DFT results

1. Cs3Cu2Cl7 [No. 68]: r2SCAN+U+rVV10 calculated band gap 1.30 eV
2. Cs2CoTiS4 [No. 70]: DFT-HSE06 calculated band gap 3.23 eV
3. Pd5AuP [No. 123]: DFT-r2SCAN calculated band gap 0.00 eV
4. BaSr2CrO5 [No. 140]: DFT-HSE06 calculated band gap 3.21 eV
5. C26H26S2 [No. 2]: DFT-HSE06 calculated band gap 3.12 eV
6. Tl2InAlTe4 [No. 5]: r2SCAN+rVV10 calculated band gap 1.29 eV
7. Sr2InGa2 [No. 12]: DFT-r2SCAN calculated band gap 0.00 eV
8. La3SbN2 [Pmmn]: DFT-HSE06 calculated band gap 0.22 eV